At the r2SCAN meta-GGA level, Al2Ge2O7 [P21/c] shows a highest polar LO phonon frequency of 1105 cm^-1.

According to HSE06+SOC, electrons in Cs2NaGaF6 [R-3m] has a S at carrier concentration 1e+18 cm⁻³ and T = 600 K of -489 μV/K, a S at carrier concentration 1e+19 cm⁻³ and T = 600 K of -293 μV/K and a S at carrier concentration 1e+20 cm⁻³ and T = 600 K of -121 μV/K.

According to DFT (PBEsol), LaCo2As2 [I4/mmm] has a ρ(300 K) of 30.0 μΩ-cm.

At the r2SCAN meta-GGA level, In3AlP4 [P-43m] (calculated at 300 K) shows a heat-carrier mean free path (median) of 430 nm, a median group speed of heat-conducting phonon modes of 2.5 km s⁻¹ and a median lifetime of the phonons responsible for heat conduction of 180 ps.

According to r2SCAN and r2SCAN+rVV10, LaPdBi [F-43m] has an ε_s of 21.4.

According to r2SCAN meta-GGA, Rh2CuB [Cmcm] has a maximum phonon energy of 76 meV.

According to r2SCAN+U, vanadomalayaite (CaVSiO5) has a net magnetic moment μ of 0.00 μB/atom.

At the r2SCAN+SOC level, holes in AgCu2PSe4 [I-42m] (remark: The undoped crystal's own electrons and holes change the coefficient by 10 μV/K or more up to 10¹⁸ per cm³ at 600 K and up to 10¹⁹ at 900 K, and the second set's often at heavier doping and lower temperature too. Those values, of which some even have their sign reversed, hang on the gap, and on giving electrons and holes the same relaxation time. r2SCAN usually makes a gap too narrow. HSE06 gives these bands a gap of 1.22 eV) shows a S at carrier concentration 1e+18 cm⁻³ and T = 600 K of 573 μV/K, a S at carrier concentration 1e+19 cm⁻³ and T = 600 K of 468 μV/K, a S at carrier concentration 1e+20 cm⁻³ and T = 600 K of 288 μV/K and a S at carrier concentration 1e+21 cm⁻³ and T = 600 K of 142 μV/K.

At the r2SCAN meta-GGA level, Ti4GaC3 MAX phase shows a phonon energy at which the cumulative resistivity at 77 K reaches 50% of its total of 12 meV.

At the r2SCAN+U level, kotoite-type manganese orthoborate (calculated at 600 K) shows a cubic-to-harmonic force ratio in percent at classical thermal displacements of 20, a percentage of the inverse lifetime of heat-carrying phonons due to four-phonon collisions of 13 and an off-diagonal contribution to lattice thermal conductivity in percent of 25.

According to r2SCAN+SOC, electrons in Li5TaO5 [C2/c] has a S at carrier concentration 1e+18 cm⁻³ and T = 900 K of -606 μV/K, a S at carrier concentration 1e+19 cm⁻³ and T = 900 K of -408 μV/K, a S at carrier concentration 1e+20 cm⁻³ and T = 900 K of -218 μV/K and a S at carrier concentration 1e+21 cm⁻³ and T = 900 K of -74 μV/K.

According to PBEsol+SOC, MgAu2Ga [P6_3/mmc] has a maximum phonon energy of 30 meV.

At the r2SCAN meta-GGA level, MgZnO2 [P3m1] (calculated at 300 K) shows a heat-carrier mean free path (median) of 12 nm, a median group speed of heat-conducting phonon modes of 3.3 km s⁻¹ and a median lifetime of the phonons responsible for heat conduction of 3.5 ps.

According to r2SCAN meta-GGA, MnScInS4 [Imma] has an In a-axis RMS displacement at 298 K of 0.099 Å, a r.m.s. amplitude of vibration of indium parallel to the b axis at 298 K of 0.096 Å, a r.m.s. amplitude of thermal vibration of In along the c-axis at T = 298 K of 0.098 Å, a S a-axis RMS displacement at 298 K of 0.100 Å, a r.m.s. amplitude of vibration of sulfur parallel to the b axis at 298 K of 0.098 Å and a r.m.s. amplitude of thermal vibration of S along the c-axis at T = 298 K of 0.102 Å.

At the r2SCAN meta-GGA level, BaDy2PdO5 [P4/mbm] shows an ε_s of 22.7.

According to HSE06+SOC, holes in SrCuScSeS2 [Cmcm] has a S at carrier concentration 1e+18 cm⁻³ and T = 600 K of 595 μV/K, a S at carrier concentration 1e+19 cm⁻³ and T = 600 K of 399 μV/K, a S at carrier concentration 1e+20 cm⁻³ and T = 600 K of 222 μV/K and a S at carrier concentration 1e+21 cm⁻³ and T = 600 K of 90 μV/K.